Simulation summary

DFT-r2SCAN gives Sn4SSe7 (space group P3m1, #156) a computed E_gap of 0.92 eV.